DFT results

Ge (Fd-3m) with O on 1.56% of the Ge sites (6.8×10²⁰ cm⁻³), periodic array of neutral dopants, at the undoped r2SCAN lattice, site symmetry mm2, no spin-orbit coupling, conduction band edge taken at L by HSE06 on r2SCAN geometries (remark: not checked against measurements; another form is close in energy, and other methods may prefer it) => energy of the lowest VBM-derived level in the doped crystal relative to the undoped VBM -0.275 eV, spectral weight of the lowest VBM-derived level 17 %, dopant-induced energy shift of the second-lowest-lying state split from the valence-band edge -0.163 eV, spectral weight w of the second-lowest-lying state split from the VB edge 29 %, doping-induced shift of the third-lowest level into which the valence band edge splits -0.015 eV, spectral weight of level 3 (third-lowest in energy) of the split valence band edge 28 %
amorphous Y2O3, reaction Y-O + H2 → Y-H + H-O of one molecule with one Y-O bond, at one 2.32 Å bond picked for a low transition state, with the attacked Y bonded to 6 O, and the leaving O to 3 Y at angles of 96° and 131° to the bond by PBE0-D3(BJ) on r2SCAN+rVV10 geometries (remark: not checked against measurements; a learned potential made the glass; other bonds change too; the search is unsure in glasses with a metal) => pre-reactive complex energy relative to the separated reactants (free molecule and empty glass) 0.08 eV